{"compound": "rock-salt lithium fluoride", "system": "-1.6% isotropic strain within the (110) plane", "method": "r²SCAN", "energy relative to the unstrained cell [meV/atom]": 3.163, "mean in-plane stress, positive in tension [GPa]": -3.137}